DFT results

| crystal | space group | case | theory | remark | result |
|---|---|---|---|---|---|
| NaSrZrBiO6 | F-43m | - | DD-PBE0 | - | calculated direct band gap 3.593 eV |
| PbFe2Cl6 | P-31m | on the lattice of PbMn2Cl6 | r2SCAN | - | nearest-neighbor distance averaged over all atoms 2.546 Å; mean distance between the iron site and the 6 closest atoms 2.495 Å |
| Co4PtPdNi2 | Cmmm | pressurized to 10 GPa | vdW-DF-cx | - | calculated electronic band gap 0.00 eV |
| CaCoNiSi2 | I-4m2 | - | PET-OMat-S (machine-learned potential) | - | average volume per atom 15.1 Å³ per atom |
| In5P2As2Sb | R3m | - | r2SCAN | - | calculated density 5.265 g cm⁻³; nearest-neighbor distance averaged over all atoms 2.614 Å; unit-cell parameter a 4.322 Å; cell parameter along the c axis 53.10 Å; mean distance between the indium site and the 4 closest atoms 2.651 Å |
| PbGeAs2 | I-42d | at 3 GPa | r2SCAN | - | unit-cell parameter a 6.987 Å; cell parameter along the c axis 8.091 Å; calculated density 7.225 g cm⁻³; nearest-neighbor distance averaged over all atoms 2.547 Å; min. Ge–1NN distance 2.402 Å; first-shell Ge bond distance (max.) 2.402 Å |
| Pt2Ge3 | P-3m1 | - | SevenNet-0 (machine-learned potential) | - | average volume per atom 17.9 Å³ per atom |
| YbMnIn5 | P4/mmm | - | PBEsol | doubtful | spin polarisation of the electronic states near the Fermi level -24.64 % |
| Cu4SiGeTe6 | Cm | biaxially strained by -2.4% in the (100) plane | HSE06 | - | average volume per atom 25.8 Å³ per atom |
| AlSBr | P21/m | on the lattice of AlSCl | r2SCAN+D3(BJ) | - | bulk modulus K 29 GPa |
| Cd4Te3Se | P-43m | +1.6% biaxial strain in the (001) plane | r2SCAN | - | calculated direct band gap 0.910 eV |
| Pb7Si4C3 | R3m | - | PBEsol | - | density of states within about 0.4 eV of the Fermi energy 0.321 states/eV per atom |
| Y3Fe3Sn | Cmcm | - | r2SCAN | doubtful | formation enthalpy -0.09 eV per atom |
| ZrW2MoSe3S5 | Pm | -0.5% strain applied along the [100] axis | optB88-vdW | - | density of states within about 0.4 eV of the Fermi energy 0.300 states/eV per atom |
| Ca5BiPO2 | Cm | - | PBEsol+D3(BJ) | doubtful: it includes the strain energy of another functional's geometry | formation enthalpy -1.99 eV per atom |
| Hf2Ti2Al3 | P6/mmm | - | HSE06 | - | density of states within about 0.2 eV of the Fermi energy 0.300 states/eV per atom |
| RbKSrCr2O8 | R3m | +4.5% biaxial strain in the (0001) plane, other dimensions held | optB88-vdW | - | calculated electronic band gap 2.93 eV |
| SnZnSSe | R3m | - | PBEsol | - | calculated density 4.530 g cm⁻³; nearest-neighbor distance averaged over all atoms 2.479 Å; unit-cell parameter a 3.948 Å; cell parameter along the c axis 24.05 Å; mean distance between the tin site and the 4 closest atoms 2.863 Å |
| Cd2Hg3ZnS6 | Cm | pressurized to 8 GPa | PBEsol | - | average volume per atom 21.8 Å³ per atom |
| Fe2Pt7 | P-31m | - | WC | - | magnetization M 0.94 μB per atom |
| MgLaCo2Sb2 | P-3m1 | - | PBEsol | - | calculated density 7.487 g cm⁻³; nearest-neighbor distance averaged over all atoms 2.658 Å; unit-cell parameter a 4.280 Å; cell parameter along the c axis 7.333 Å; mean distance between the cobalt site and the 7 closest atoms 2.595 Å |
| SrTa2O6 | P-31m | biaxially strained by -1.2% in the (10-10) plane | MS0 | - | E_strain 2.446 meV per atom; direction-averaged in-plane stress σip (positive for tension) -1.987 GPa |
| Ta4NbMo | Amm2 | - | MACE-MPA-0 (machine-learned potential) | - | formation enthalpy -0.07 eV per atom |
| Pb6SiSe8 | F-43m | - | r2SCAN | doubtful | harmonic mean of the directional hole effective masses 0.812 m_e |
| Fe2Ni12AlGa | I4/mmm | - | r2SCAN | - | density of states within about 0.4 eV of the Fermi energy 0.556 states/eV per atom; spin polarisation of the electronic states near the Fermi level -46.36 %; largest atomic spin magnetic moment 3.138 Bohr magnetons |
| BaInVF6 | P3m1 | parallel spins | PBEsol | - | largest atomic spin magnetic moment 1.473 Bohr magnetons |
| MgGa2Se2S2 | C2 | on the lattice of MgAl2Se2S2 | mTASK | - | calculated direct band gap 3.281 eV |
| C4H8N2O4 | C2/m | pressurized to 8 GPa | MN12-SX | - | calculated direct band gap 4.813 eV |
| La2InO2 | I4/mmm | - | HSE06 | - | calculated electronic band gap 0.00 eV |
| Sc4AsSb2Bi | P2/m | - | r2SCAN | - | unit-cell parameter a 7.123 Å; lattice constant b 4.104 Å; cell parameter along the c axis 7.154 Å; calculated density 5.950 g cm⁻³; nearest-neighbor distance averaged over all atoms 2.868 Å; lattice angle β of the conventional cell 109.3 ° |
| Co3Cu2 | R-3m | - | PBEsol+DMFT | - | max. long-lived d moment (PM state) 0.763 Bohr magnetons; maximum instantaneous local moment of a d shell 1.603 Bohr magnetons; quasiparticle mass enhancement 2.110 |
| TiGeSe4O12 | P-1 | - | LAK | doubtful: it includes the strain energy of another functional's geometry | formation enthalpy -1.46 eV per atom |